Calculated properties

Q: What does PBEsol with the coupling to phonons give for ErGa3 (Pm-3m)?
A: The Sommerfeld coefficient is 6.63 mJ/(mol K²).

Q: What does PBEsol with the coupling to phonons give for the titanium vanadium carbide TiVC₂ (R3̄m)?
A: The Sommerfeld coefficient is 5.29 mJ/(mol K²).

Task: estimate the PBEsol with the coupling to phonons result for Ti₄SiN₃ (P6₃/mmc).
Answer: Sommerfeld coefficient 12.07 mJ/(mol K²)

Task: estimate the PBEsol with the coupling to phonons result for TiV2C3 (P-3m1).
Answer: Sommerfeld coefficient 10.48 mJ/(mol K²)

Task: estimate the PBEsol with the coupling to phonons result for Sc₆O₅N (P3̄m1).
Answer: Sommerfeld coefficient 16.07 mJ/(mol K²)

Q: What does PBEsol with the coupling to phonons give for the protactinium technetium germanide PaTcGe (Pnma)?
A: The Sommerfeld coefficient is 8.26 mJ/(mol K²).

Task: estimate the PBEsol with the coupling to phonons result for BaRu2B2 (I4/mmm).
Answer: Sommerfeld coefficient 13.28 mJ/(mol K²)

Q: What does PBEsol with the coupling to phonons give for intermetallic La₆YCd (Fm3̄m)?
A: The Sommerfeld coefficient is 43.99 mJ/(mol K²).